Computed values

SrNiAl2 (Cmcm), (010) surface, no spin | r2SCAN | E_surf 0.82 J m⁻²
Mn5Si3-type Zr5Si3 | LDA | shear modulus 90 GPa | modulus of elasticity 223 GPa [measured: Young's modulus = 220 GPa]
La12Sn5Se28 (P1) | r²SCAN+rVV10 | mean atomic volume 27.9 Å^3/atom
ordered Hf0.5Zr0.5Ru (Fm-3m), (1 1 0)-oriented surface | the study of adsorption in HSE06 (starting from r²SCAN's structures) | energy of hydrogen adsorption with the Heyd–Scuseria–Ernzerhof (HSE06) functional -1.262 eV
Ta2Pd3S8 (Pbam) | r²SCAN+rVV10 | magnetic moment per atom 0.00 Bohr magnetons per atom
CsZnAlF6 (Pnma) | HSE06 | calculated smallest direct gap 7.62 eV
Hf3HgC (Cmcm) | r2SCAN | incompressibility 154 GPa
ScGa17O18(AsO4)6 (P1) | r²SCANh | magnetic moment per atom 0.00 Bohr magnetons per atom
PdInSb (P4_2/mmc) | r²SCAN+rVV10 | magnetic moment per atom 0.00 Bohr magnetons per atom
Pd8B (Fm-3m), no spin | r2SCAN | mean atomic volume 14.3 Å^3/atom
PmZn2Al2 (I4/mmm) | r2SCAN | shear modulus 57 GPa | modulus of elasticity 141 GPa
Tl2Hg3Te4 (C2/c), (1 0 -1)-oriented surface | r²SCAN+rVV10 | E_surf 0.30 J m⁻²
Cu2SiSe3 (Cc) | r²SCAN+rVV10 | mean atomic volume 20.4 Å^3/atom
Ti2PSe2 (R-3m), (0001)-oriented surface | r²SCAN+rVV10 | workfunction 5.49 eV
Nd3Ag4Sn4 (Immm) | r2SCAN | E_form -0.61 eV atom⁻¹
wollastonite-type CaGeO3 | HSE06 | magnetic moment per atom 0.00 Bohr magnetons per atom
AgHgBr3 (P2_1/m) | r²SCAN+D4 | mean atomic volume 29.4 Å^3/atom
β-TeO3 | r²SCAN+rVV10 | magnetic moment per atom 0.00 Bohr magnetons per atom
Lu7Ta8SbO32 (C2) | r2SCAN | magnetic moment per atom 0.00 Bohr magnetons per atom
wurtz-stannite Li2CdSnS4 | r2SCAN | ΔE for the lowest-energy site swap of two unlike atoms 0.28 eV
tetradymite-type Hf2PTe2 | r²SCAN+D4 | density ρ 8.53 g/cm³ | formation energy with respect to competing phases -4 meV per atom | total DOS at the Fermi energy 0.29 per eV per atom
BaZr2O5 (Pnma) | HSE06 with spin-orbit coupling where it matters, at 300 K | density of states effective mass for electrons mde with the HSE06 hybrid functional 3.89 m₀
CoIr3 (I4/mmm) | r2SCAN | density ρ 19.47 g/cm³ | formation energy with respect to competing phases 6 meV per atom | cohesive energy of the solid 6.49 eV atom⁻¹ | total DOS at the Fermi energy 0.72 per eV per atom
NaGeSbTe3 (P3m1), neutral Te vacancy | r2SCAN | vacancy-induced change in total magnetic moment 0.00 μB